AgCuF6 [P312, No. 149] was studied in r2SCAN meta-GGA, where its enthalpy of formation equals -1.40 eV/atom.

CuMoPt2 [Pmmm, No. 47] was studied in HSE06 hybrid DFT, where its enthalpy of formation equals -0.24 eV/atom.

Within DFT (PBEsol), HNaSeZn [R-3m, No. 166] is found to have an enthalpy of formation of -0.57 eV/atom.

Within r2SCAN meta-GGA, Ag2AlBTe4 [I-4, No. 82] is found to have an enthalpy of formation of -0.14 eV/atom.

Within HSE06 hybrid DFT, K4Li4SeTe3 [Pm, No. 6] is found to have an enthalpy of formation of -1.19 eV/atom.

Cl6PdPt [R-3, No. 148] was studied in SG4, where its enthalpy of formation equals -0.33 eV/atom.

AlIn4P5 [I-4m2, No. 119] was studied in r2SCAN+D3(BJ)-ATM (remark: doubtful: it includes the strain energy of another functional's geometry), where its enthalpy of formation equals -0.43 eV/atom.

AuSiY [P-62m, No. 189] was studied in DFT (PBEsol), where its enthalpy of formation equals -0.88 eV/atom.